Calculated properties

hydroxylated (001) surface of monoclinic HfO$_2$ with 7.6 bridging OH groups per nm², surface Hf atom (bonded to 6 O, and to N of the adsorbate; 1.1 Å below the adsorbate-free surface's top heavy atom; one of 2 alike) beside the adsorbed product of the step O-H* + Ta(NMe2)5 → O-Ta(NMe2)4* + HNMe2, adsorption density 0.95 nm⁻² by r2SCAN+rVV10 (remark: the product may have lower forms) -> smallest bond length d(Hf–O) 2.06 Å, largest bond length d(Hf–O) 2.25 Å, Hf(surface)-N(adsorbate) bond distance 2.32 Å